{"compound": "Pb₅Ba₃S₈", "space_group": "P1, no. 1", "method": "DD-r2SCANH with spin-orbit coupling", "calculated band gap [eV]": 1.59}
{"compound": "cubic RbBH₄", "space_group": "F4̄3m, no. 216", "method": "HSE06", "calculated band gap [eV]": 7.31}